{"formula": "Li2RbCsTe2", "sg": "P4mm", "xc": "HSE06", "calculated lowest direct bandgap [eV]": 3.046}
{"formula": "HgZnCd2Be2S6", "sg": "Cm", "xc": "HSE06", "average nearest-neighbor distance around Hg (CN = 4) [Å]": 2.501, "average nearest-neighbor distance around Zn (CN = 4) [Å]": 2.334}
{"formula": "Zn2HgPI3", "sg": "Pm", "case": "on the lattice of Zn2HgAsI3", "xc": "LDA", "calculated energy gap [eV]": 1.4}
{"formula": "AlIn4P4Sb", "sg": "Imm2", "case": "uniaxial strain ∥ [010]: -0.75%", "xc": "OFR2", "calculated energy gap [eV]": 0.4}
{"formula": "BaCu2O2", "sg": "I41/amd", "case": "+2.25% shear strain between [001] and [100]", "xc": "r²SCAN", "low-frequency dielectric constant": 15}
{"formula": "Ca2SSe", "sg": "P4/mmm", "xc": "r²SCAN0", "calculated lowest direct bandgap [eV]": 4.199}
{"formula": "Al2PtCu", "sg": "Cmmm", "case": "constrained to the IrPtAl2 lattice", "xc": "HSEsol", "calculated energy gap [eV]": 0.0}
{"formula": "Cu4LiNb", "sg": "F-43m", "xc": "GGA-PBEsol", "DOS within ~0.2 eV of EF [states/eV per atom]": 0.674, "Voigt–Reuss–Hill shear modulus [GPa]": 62.28, "modulus of elasticity (Hill average) [GPa]": 162.8, "elastic stiffness c11 [GPa]": 202.3, "elastic stiffness c12 [GPa]": 109.8, "elastic stiffness c44 [GPa]": 76.01}
{"formula": "Pd3Mo", "sg": "Pmm2", "xc": "HISS", "DOS within ~0.2 eV of EF [states/eV per atom]": 0.856, "average electron speed at the Fermi level [10⁵ m/s]": 3.698}
{"formula": "TaRbSe2", "sg": "P-6m2", "xc": "GGA-PBEsol", "remark": "doubtful", "low-frequency dielectric constant": 14}
{"formula": "Ti5HfN6", "sg": "P4/mmm", "xc": "PET-OMat-S (machine-learned potential)", "atomic volume [Å³ per atom]": 10}
{"formula": "Ta2BiInO8", "sg": "P-1", "xc": "MACE-MPA-0 (machine-learned potential)", "atomic volume [Å³ per atom]": 13}